compound; space group; method; nearest neighbours (Mo–Br) [Å]; nearest neighbours (Cs–Br) [Å]
Cs3Mo2Br9 (cesium molybdenum bromide); P6_3/mmc, No. 194; r2SCAN+U+rVV10; 2.56; 3.73